GGA-PBE predicts that Ga5AlPAs5 (P3m1, trigonal) (uniaxial strain ε = +1% along [1-100]) has a calculated band-gap energy of 0.41 eV.
GGA-PBE predicts that ordered Hf0.5Zr0.5N (P-6m2, hexagonal) ((0001) plane strained biaxially by +3%) has a calculated band-gap energy of 0.00 eV.
HSE06@PBE gives ordered ZnS0.5Se0.5 (P3m1, trigonal) ((0001) plane strained biaxially by -1.2%) a calculated band-gap energy of 2.56 eV.
GGA-PBEsol gives BaSr2S3 (P-3m1, trigonal) a calculated band-gap energy of 2.09 eV.
GGA-PBEsol gives orthorhombic PtSi (Pnma) (+1.2% shear strain between [100] and [001]) a calculated band-gap energy of 0.00 eV. Experiment gives unstrained PtSi (B31, Pnma) a band gap of 0 eV (a metal, no gap).
AM05 gives In3Ga3AlSb7 (R3m, rhombohedral) (uniaxial strain ε = -3% along [0001]) (remark: doubtful: so small a gap may close between the k-points) a calculated band-gap energy of 0.06 eV.
GGA-PBE predicts that ordered Sc0.8Ga0.2N (C2/m, monoclinic) has a calculated band-gap energy of 0.47 eV.
revPBE gives cubic germanium monosulfide (Fm-3m, cubic) (remark: doubtful: the gap is so narrow that the bands may be crossed or inverted) a calculated band-gap energy of 0.07 eV. Experimentally, GeS (phase not stated) has a band gap of 1.65 eV (direct).